holmium pentaphosphide [P2_1/m] was studied in an optimally tuned hybrid (remark: 4f levels left out), where its computed VBM–CBM gap equals 0.6 eV.
Within r2SCAN, Ru5Rh3 [Pmm2] is found to have an E_form of 0.0 eV atom⁻¹.
MnRuAs2 [Pmc2_1] was studied in r2SCAN, where its average volume per atom equals 16 Å³/atom.
Cu2InGaTe2Se2 [C2] was studied in HSE06 with spin-orbit coupling where it matters, at 300 K, where its density of states effective mass of holes calculated with the HSE06 hybrid functional equals 0.36 m₀.